Q: What does HSE06 give for Sc2Ni2Si (Immm)?
A: The D(E) averaged from about 0.2 eV below to about 0.2 eV above EF is 0.488 states/eV per atom.

Task: estimate the PBEsol+D3(BJ) result for a monoclinic In4Bi(010) slab (#12) (9.4 Å thick film).
Answer: D(E) averaged from about 0.2 eV below to about 0.2 eV above EF 0.511 states/eV per atom

Task: estimate the LDA result for a monoclinic ZrTi4Ir(100) slab (#12) (16.1 Å thick film).
Answer: D(E) averaged from about 0.2 eV below to about 0.2 eV above EF 1.320 states/eV per atom

Task: estimate the HSE06 result for a tetragonal Rh5Cu(110) slab (#123) (5.7 Å thick film).
Answer: D(E) averaged from about 0.2 eV below to about 0.2 eV above EF 0.981 states/eV per atom

Task: estimate the r²SCAN result for a hexagonal Hf2Mn3Ge(10-10) slab (#194) (4.3 Å thick film) (remark: doubtful: the cell isn't fully relaxed).
Answer: D(E) averaged from about 0.2 eV below to about 0.2 eV above EF 0.874 states/eV per atom, spin polarization ratio near the Fermi energy -21.56 % and maximum local spin moment 4.066 Bohr magnetons

Task: estimate the SOGGA result for a tetragonal CoSn4(100) slab (#125) (12.4 Å thick film) (remark: doubtful).
Answer: D(E) averaged from about 0.2 eV below to about 0.2 eV above EF 0.532 states/eV per atom

Q: What does HSEsol give for the (110) surface of MnFe2CoNi2 (P4mm) (6.9 Å film) (remark: doubtful)?
A: The D(E) averaged from about 0.2 eV below to about 0.2 eV above EF is 0.321 states/eV per atom.

Q: What does HISS+SOC give for a tetragonal TiPtAu(110) slab (#107) (4.7 Å thick film)?
A: The D(E) averaged from about 0.2 eV below to about 0.2 eV above EF is 0.388 states/eV per atom.

Q: What does MS-PBEl give for the (001) surface of RuRh2 (I4/mmm) (5.7 Å film)?
A: The D(E) averaged from about 0.2 eV below to about 0.2 eV above EF is 1.261 states/eV per atom.

Q: What does r²SCAN give for an orthorhombic BaNiSi(001) slab (#64) (7.5 Å thick film)?
A: The D(E) averaged from about 0.2 eV below to about 0.2 eV above EF is 0.708 states/eV per atom.

Q: What does HSE06 give for a tetragonal Ti4WGe3(101) slab (#140) (9.0 Å thick film)?
A: The D(E) averaged from about 0.2 eV below to about 0.2 eV above EF is 0.544 states/eV per atom.

Task: estimate the PBEsol result for the (110) surface of TiIrCoSi (F-43m) (10.4 Å film) (remark: not the ground state).
Answer: D(E) averaged from about 0.2 eV below to about 0.2 eV above EF 0.550 states/eV per atom, spin polarization ratio near the Fermi energy 21.27 % and maximum local spin moment 1.149 Bohr magnetons

Task: estimate the BLYP result for an orthorhombic HfMoN2(100) slab (#62) (8.1 Å thick film).
Answer: D(E) averaged from about 0.2 eV below to about 0.2 eV above EF 0.402 states/eV per atom

Q: What does vdW-DF3-opt1 give for a slab cut parallel to the (100) plane of YZrGe (around 8 Å in thickness, indices relative to the ordered structure's axes, outermost Y exchanged for La)?
A: The D(E) averaged from about 0.2 eV below to about 0.2 eV above EF is 1.055 states/eV per atom.

Q: What does LDA give for a monoclinic Ca2Bi3(010) slab (#12) (9.0 Å thick film)?
A: The D(E) averaged from about 0.2 eV below to about 0.2 eV above EF is 0.509 states/eV per atom.

Q: What does PBEsol give for the (11-20) surface of Ni2Ga2Al (P-3m1) (8.0 Å film)?
A: The D(E) averaged from about 0.2 eV below to about 0.2 eV above EF is 0.427 states/eV per atom.